Formula; Functional; Remark; Segregation energy from its most stable site in bulk Mo (negative if bound) [eV]
Zn diffusion along the symmetrical [11̄0] tilt boundary (Σ = 3, (112) boundary plane) in body-centred cubic Mo; PBEsol; the same calculation in r2SCAN missed its lab check; -0.16